First-principles data

Task: estimate the r2SCAN result for the (10-10) surface of Fe3Al2Ge in P63/mmc.
Answer: E_surf 1.7 J m-2

Q: What does r2SCAN give for H in an interstitial position (H_{i}) in tetragonal Li2LaCu4 in #139?
A: The binding energy E_b of one inserted H atom is 0.41 eV, the relaxation volume of one H interstitial is 5.0 Å^3 and the change in total magnetic moment of the cell on adding one H atom is 0.00 μ_B.

Q: What does r2SCAN give for a (111)-oriented Heusler Rh2CuSn surface?
A: The E_surf is 2.0 J m-2.

Q: What does r2SCAN give for L12 TiAl3 in Pm-3m?
A: The elongation of the equilibrium crystal habit is 1, the flatness of the crystal's equilibrium form is 1, the surface area fraction of the dominant form on the equilibrium crystal shape is 96 %, the surface energy weighted by Wulff facet area fractions is 1.093 J m-2, the nanoparticle formation energy (size 5 nm) is -0.261 eV per atom and the sphericity Ψ of the equilibrium particle shape is 0.86.

Task: estimate the r2SCAN result for DyCu4Ga8 in I4/mmm (remark: 4f moments left out).
Answer: total magnetic moment per atom 0.0 μB per atom

Q: What does r2SCAN+rVV10 give for monoclinic ZnBe2Te3 in #9?
A: The heat of formation is -0.5 eV per atom.

Q: What does HSE06 give for AgZr7O16 in P1?
A: The theoretical E_g is 1.5 eV.

Task: estimate the r2SCAN+rVV10 result for a (010)-oriented orthorhombic Nd3S2Br5 surface in #62 (remark: 4f levels left out).
Answer: valence band maximum below the vacuum level 7.3 eV

Task: estimate the r2SCAN result for TaAuBe in Cmcm.
Answer: heat of formation -0.3 eV per atom

Task: estimate the the study of doping limits (r2SCAN+rVV10, against HSE06's band edges) result for monoclinic Cu2ZnIn2S5 in #8.
Answer: n-type pinning energy below the CBM 0.30 eV, VBM-referenced Fermi energy at the hole-doping limit 0.09 eV and doping limit (lesser of n-type and p-type) 0.09 eV

Q: What does r2SCAN+rVV10 give for the (11-22) surface of ZnAlSbTe in P3m1?
A: The E_surf is 0.7 J m-2.

Q: What does r2SCAN give for monoclinic Na2ZnO2 in #14?
A: The total magnetic moment per atom is 0.0 μB per atom.